Pd3In2S2 in R-3m, O substituting for S, 1 in 8; r2SCAN+rVV10; N(E) within ~0.4 eV of EF 0.405 states/eV per atom